DFT results

CuAl3 (space group R-3m), (11-20) surface, 5.6 Å film / PBEsol / surface energy: 1.17 J/m²
Ga$_{2}$AlN$_{2}$As (100) surface (space group Imm2), 5.1-Å-thick slab / MACE-MPA-0 (machine-learned potential) / surface energy: 0.95 J/m²
HfTiTaPd (space group P4mm), (110) surface, 6.8 Å film / MACE-MPA-0 (machine-learned potential) / surface energy: 1.77 J/m²
Ba$_{2}$Pd$_{6}$CuP (11$\bar{2}$0) surface (space group R$\bar{3}$m), 10.2-Å-thick slab / HSEsol (remark: doubtful: it includes the strain energy of another functional's geometry) / surface energy: 0.94 J/m²
ScTaN$_{2}$ (11$\bar{2}$0) surface (space group P6$_{3}$/mmc), 7.6-Å-thick slab / PBEsol / surface energy: 3.17 J/m²
Zr$_{5}$MoRh$_{4}$ (110) surface (space group P4/mmm), 9.3-Å-thick slab / PBEsol / surface energy: 1.86 J/m²
Y$_{6}$Au$_{5}$Sn (010) surface (space group Cmmm), 15.2-Å-thick slab / PBEsol / surface energy: 1.04 J/m²
Nb$_{3}$Cr (110) surface (space group Fm$\bar{3}$m), 6.7-Å-thick slab / PBEsol / surface energy: 2.53 J/m²
ordered K$_{0.6}$Na$_{0.4}$I (010) surface (space group Immm), 10.3-Å-thick slab / r2SCAN+SOC (remark: doubtful: it includes the strain energy of another functional's geometry) / surface energy: 0.10 J/m²
Ga$_{3}$PAs$_{2}$ (110) surface (space group C222$_{1}$), 5.3-Å-thick slab / r²SCAN (remark: doubtful: the cells may differ in a second way, such as a distortion that only some of them made, so their differences needn't come from the stated change) / surface energy: 0.98 J/m²
TiIrZn$_{2}$ (110) surface (space group F$\bar{4}$3m), 6.5-Å-thick slab / HISS+SOC (remark: doubtful: it includes the strain energy of another functional's geometry) / surface energy: 1.82 J/m²
HfTaN2 (space group P-3m1), (10-10) surface, 7.7 Å film / r2SCAN+SOC / surface energy: 1.77 J/m²
CaNbO$_{4}$ (110) surface (space group P$\bar{1}$), 7.5-Å-thick slab / MACE-MPA-0 (machine-learned potential) / surface energy: 0.54 J/m²
Mg$_{3}$Se$_{2}$Te (010) surface (space group Cc), 6.5-Å-thick slab / r2SCAN+rVV10 (remark: doubtful: it includes the strain energy of another functional's geometry) / surface energy: 0.56 J/m²
CaAgGe$_{2}$ (010) surface (space group P2$_{1}$/m), 4.2-Å-thick slab / PET-OMat-S (machine-learned potential) / surface energy: 0.67 J/m²
SrMgPtGa$_{2}$ (100) surface (space group Imm2), 8.7-Å-thick slab / HSE03 (remark: doubtful: it includes the strain energy of another functional's geometry) / surface energy: 0.94 J/m²
ScRu$_{3}$Sn$_{2}$ (10$\bar{1}$0) surface (space group P$\bar{3}$m1), 11.7-Å-thick slab / BEEF-vdW (remark: doubtful: it includes the strain energy of another functional's geometry) / surface energy: 1.94 J/m²
CaPd$_{2}$Au$_{4}$ (101) surface (space group I4/mmm), 12.7-Å-thick slab / r²SCAN / surface energy: 1.16 J/m²
RbTlI$_{2}$ (10$\bar{1}$0) surface (space group R$\bar{3}$m), 8.7-Å-thick slab / N12-SX (remark: doubtful: it includes the strain energy of another functional's geometry) / surface energy: 0.17 J/m²
TiNi8 (space group I4/mmm), (100) surface, 7.4 Å film / MEAM (force field) / surface energy: 2.26 J/m²
ordered Mg$_{0.5}$Hg$_{0.5}$Te (100) surface (space group Pmn2$_{1}$), 6.9-Å-thick slab / PBEsol / surface energy: 0.29 J/m²
HfMoGe (001) surface (space group Pnma), 16.5-Å-thick slab / HSE06 (remark: doubtful: it includes the strain energy of another functional's geometry) / surface energy: 2.41 J/m²
AuZn$_{2}$Ga (110) surface (space group P4/mmm), 7.4-Å-thick slab / LDA (remark: doubtful: it includes the strain energy of another functional's geometry) / surface energy: 0.69 J/m²
PoSe3 (space group Im-3m), (001) surface, 8.8 Å film / HSE12s (remark: doubtful: it includes the strain energy of another functional's geometry) / surface energy: 0.11 J/m²
MgPb$_{4}$S$_{2}$Se$_{3}$ (11$\bar{2}$0) surface (space group R3m), 4.2-Å-thick slab / vdW-DF2 (remark: doubtful: it includes the strain energy of another functional's geometry) / surface energy: 0.23 J/m²
Zr$_{4}$RuAlC$_{2}$ (11$\bar{2}$0) surface (space group P$\bar{6}$m2), 8.1-Å-thick slab / r²SCAN / surface energy: 1.97 J/m²
Ca$_{8}$Rh (111) surface (space group Fm$\bar{3}$m), 6.4-Å-thick slab / HSE06 (remark: doubtful: it includes the strain energy of another functional's geometry) / surface energy: 0.38 J/m²
Sc$_{4}$Pd$_{2}$Al (0001) surface (space group R$\bar{3}$m), 14.7-Å-thick slab / PET-OMat-S (machine-learned potential) / surface energy: 0.85 J/m²
TiNi$_{3}$Zn$_{2}$ (110) surface (space group P4/mmm), 7.7-Å-thick slab / r²SCAN / surface energy: 1.81 J/m²
ScHfRuCo (space group F-43m), (110) surface, 4.4 Å film / r²SCAN / surface energy: 2.07 J/m²
CsZnAs (space group C2/m), (010) surface, 10.4 Å film / TM (remark: doubtful: it includes the strain energy of another functional's geometry) / surface energy: 0.55 J/m²
Ba$_{5}$AgZn$_{4}$ (110) surface (space group P4/mmm), 5.7-Å-thick slab / PBEsol / surface energy: 0.48 J/m²